Calculated properties

[HSE06 on r²SCAN geometries] non-crystalline Ga-Zn oxide of metal composition Ga:Zn = 1:1, O atom (bonded to 2 Ga and 1 Zn; 3.32 Å from the defect) at an O vacancy (charge 0; the missing O was bonded to 1 Ga and 3 Zn; nearest metals Zn at 1.5 Å, Ga at 1.7 Å, Zn at 1.8 Å, Zn at 2.5 Å and Ga at 3.3 Å) (remark: such values missed their lab check; a learned potential made the glass; the sign means little, as η is near 1): ¹⁷O quadrupolar coupling constant C_Q = -4.79 MHz
[harmonic transition-state theory on optB88-vdW//rev-vdW-DF2] surface reaction CCO_ads → CO_ads + C_ads over Ir(211) (remark: the same calculation in rev-vdW-DF2 missed its lab check on barriers): log10(k_1/s⁻¹), forward step, T = 200 °C = 10.0, log10(k_1/s⁻¹), forward step, T = 300 °C = 10.6, log10(k_1/s⁻¹), forward step, T = 400 °C = 11.0, log₁₀(k_−1/s⁻¹), reverse step, per site with θ = 1 for each reacting adsorbate, T = 300 °C = 0.0
[PBE0-D3(BJ)//ωB97X-D3(BJ)] IrF(CO)⁻ formation from gaseous IrF(CO)₂ by electron-induced dipolar dissociation with loss of CO⁺ (remark: not checked against measurements): thermochemical threshold at 0 K = 13.69 eV
[r²SCAN+rVV10] clean Ru(0001), (cyclopentadienyl)tris(dimethylamido)hafnium adsorbed on a full inhibitor layer of pivalic acid (bound by tBuCOOH → C5H9O2* + ½ H2; 3.8 per nm²), 1.57 nm² cell (remark: not checked against measurements): molecular ΔE_ads (negative for binding) = -0.64 eV
[HSE06 on r²SCAN geometries] melt-quenched amorphous InGaZnO₄ (quench rate 270 K/ps), O atom (bonded to 1 In, 1 Ga and 2 Zn; 2.71 Å from the defect) at an O vacancy (charge 0; the missing O was bonded to 1 In, 1 Ga and 2 Zn; nearest metals Ga at 1.7 Å, In at 1.8 Å, Zn at 2.5 Å, Zn at 2.6 Å and Ga at 3.4 Å) (remark: such values missed their lab check; a learned potential made the glass; the sign means little, as η is near 1): ¹⁷O quadrupolar coupling constant C_Q = 2.39 MHz
[RPBE on rescaled r²SCAN geometries] Cu (space group Fm-3m), Mn-N pair (Mn on Cu's site and interstitial N), 108-site supercell (remark: not checked against measurements; only an order of magnitude, with no vibrational entropy): common logarithm of the equilibrium pair formation constant at 100 °C (pairs over the product of unbound solutes, each normalised per host atom, at infinite dilution) = 9.7, common logarithm of the equilibrium pair formation constant at 400 °C (pairs over the product of unbound solutes, each normalised per host atom, at infinite dilution) = 5.7
[transition-state theory with Eckart tunneling on PW6B95-D3(BJ)//ωB97X-D3(BJ)] the gas-phase protolysis Ir(C2H4)2Cp + HI → Ir(C2H4)2I + CpH (remark: the same calculation in ωB97M-V missed its lab check on rates): log₁₀ of the rate coefficient in cm³ molecule⁻¹ s⁻¹ at 100 °C in the high-pressure limit = -27.5, log₁₀ of the rate coefficient in cm³ molecule⁻¹ s⁻¹ at 200 °C in the high-pressure limit = -24.6, log₁₀ of the rate coefficient in cm³ molecule⁻¹ s⁻¹ at 300 °C in the high-pressure limit = -22.8, log₁₀ of the rate coefficient in cm³ molecule⁻¹ s⁻¹ at 400 °C in the high-pressure limit = -21.4
[one-shot HSE06 on r²SCAN+rVV10 orbitals and geometries] substrate-free Hf₀.₅Zr₀.₅O₂ film 6 cation layers thick, cut parallel to the (010) plane of the non-polar Pbcn crystal, indexed on a 4.9 × 5.7 × 5.2 Å cell, Hf and Zr in alternate planes, bare (remark: not checked against measurements; the k-mesh can miss a band edge): IE (higher-E_vac face) = 8.04 eV, ionization energy (IE) on the side with the lower vacuum energy = 7.71 eV, electron affinity referenced to the higher of the slab's two vacuum levels = 2.93 eV, electron affinity (E_vac − E_C), lower-E_vac surface = 2.61 eV, computed band gap E_g (counting any surface states) = 5.10 eV
[rev-vdW-DF2] interfacial W in the Ru(0001)/two-layer graphene coincidence supercell, one solute atom per 0.82 nm², matched at 13:16 surface cells, rotated by 13.9°, graphene strained by -1% and -1% (remark: not checked against measurements; an idealized interface, with no sites tried inside the graphene): E_seg at the most favorable segregation site, relative to a substitutional site in bulk Ru (negative if bound) = -0.36 eV
[rev-vdW-DF2] As substituting for Si at the coincidence interface of Si-terminated CoSi2(111) with two sheets of graphene, one solute atom per 1.10 nm², matched at 3:7 surface cells, rotated by 10.9°, graphene strained by 0.1% and 0.1% (remark: the same calculation in r2SCAN missed its lab check; an idealized interface, with no sites tried inside the graphene): Δ(2γ_int) per solute atom in the Rice-Wang model, solute on the CoSi₂ fracture surface (negative = embrittling) = -0.03 eV
[rev-vdW-DF2] Al(N(CH3)2)Cl adsorbed on Al-terminated RuAl(100) (remark: this method missed its lab check): formation energy w.r.t. Al(s) + CH₄(g) + NH₃(g) + HCl(g) + H₂(g) = -0.95 eV
[ωB97M-V//ωB97X-D3(BJ)] gas-phase dissociative electron attachment e⁻ + SnCl3(NHtBu) → SnCl2(NHtBu) + Cl⁻ (remark: not checked against measurements): thermochemical threshold at 0 K = 0.02 eV
[rev-vdW-DF2] the reaction AlHBr2* → AlBr2* + H* on Al-terminated γ-TiAl(110): breaking Al-H bond distance at the TS = 2.29 angstrom, magnitude of the TS imaginary frequency with the slab atoms held fixed = 124 1/cm, net charge on the adsorbate at the saddle point (Bader partitioning) = -1.59 e, zero-point energy contribution to the forward activation barrier = -0.06 eV
[scalar-relativistic r²SCAN] pair of neutral Mg and In atoms in vacuum, lowest electronic state found, head-on collision, by centre-of-mass energy (remark: not checked against measurements): distance of closest approach at 1000 eV = 0.520 angstrom, distance of closest approach at 3000 eV = 0.3497 angstrom
[CCSD(T)//ωB97X-D3(BJ)] the gas-phase dissociation (SiMeCl2)2 → CH3SiCl2SiCl2CH2 + H, parent molecule: 1,1,2,2-tetrachloro-1,2-dimethyldisilane (remark: not checked against measurements): bond strength (BDE, 0 K) = 4.33 eV
[PBEsol + Landauer transport] asymmetric 33.6° grain boundary (-2 -13 5)/(-3 -3 2) (Σ33) in CsCl-type RhAl (remark: the same calculation in r2SCAN missed its lab check on pure metals' clean boundaries; a form of nearly equal energy has another resistance): RA = 3.50 fΩ m², electron reflection coefficient R (mean), (2̄ 1̄3 5) side incidence = 61.6 %, electron reflection coefficient R (mean), (3̄ 3̄ 2) side incidence = 59.8 %, ballistic Landauer conductance per unit area = 0.1735 ×10¹⁵ S/m²